Calculated properties

Task: estimate the HSE06 result for Mn2GaCrO6 in #1.
Answer: high-frequency dielectric constant 5.33, real part of the refractive index 2.31, optical anisotropy Δn 0.201, below-gap reflectance 0.157 and αel 14.1 Å³ per formula unit

Q: What does r2SCAN give for Ni3Sn-type MoRh3 (evaluated at temperature T = 600 K)?
A: The phonon frequency below which 50% of the heat is carried is 142 1/cm and the phonon frequency below which 90% of the heat is carried is 195 1/cm.

Task: estimate the r2SCAN result for chalcopyrite In0.5Al0.5As in #122.
Answer: Fröhlich effective mass for holes 0.49 m_0 and electron Fröhlich mass 0.087 m_0

Task: estimate the r²SCAN with spin–orbit coupling result for half-Heusler HfPdSn in F-43m (remark: The undoped crystal's own electrons and holes change the coefficient by 10 μV/K or more up to 10¹⁹ per cm³ at 600 K and up to 10²⁰ at 900 K, and the second set's often at heavier doping and lower temperature too. Those values, of which some even have their sign reversed, hang on the gap, and on giving electrons and holes the same relaxation time. HSE06 gives these bands a gap of 0.57 eV).
Answer: intrinsic conductivity normalised by the relaxation time τ at 300 K 0.00061 ×10¹⁸ per Ω m s, intrinsic conductivity normalised by the relaxation time τ at 600 K 0.15 ×10¹⁸ per Ω m s and intrinsic conductivity normalised by the relaxation time τ at 900 K 1.2 ×10¹⁸ per Ω m s